LDA on r²SCAN+rVV10 geometries run on slab model of the monoclinic ZrO2 (001) surface (P21/c, free-standing, 6 cation layers), 2 × 1 lateral supercell, no passivation, Ta_Zr ×1 and N_O ×1 per 54 Å² cell, dopants in the second cation plane (remark: the same calculation in r2SCAN+rVV10 missed its lab check) finished: segregation energy from the film center, negative if favorable = -0.031 eV per Ta